RPBE//rev-vdW-DF2 run on I adatom on Ir(111) at an hfac precoverage of 1.9×10¹⁴ cm⁻², 1.61 nm² cell, hfac: hexafluoroacetylacetonate (remark: the same calculation in rev-vdW-DF2 missed its lab check on clean surfaces; the clean surface's cell may differ in width) finished: ΔE_ads relative to the clean surface (positive = weaker adsorption) = 0.32 eV
RPBE//rev-vdW-DF2 run on adsorbed N2H4 on Mo(321) with preadsorbed (CH3)3CN at 3.0 per nm², 1.67 nm² cell (remark: the same calculation in rev-vdW-DF2 missed its lab check on clean surfaces; the layer has a lower arrangement that the search missed; the search may have missed a lower arrangement of the layer; the clean surface's cell may differ in width) finished: ΔE_ads relative to the clean surface (positive = weaker adsorption) = 0.65 eV